RaSiO3 (Cmc21) was studied in DFT-r2SCAN, where its ρ equals 5.90 g/cm3, its energy above the convex hull of competing phases equals -7 meV/atom and its cohesive energy equals 6.10 eV/atom.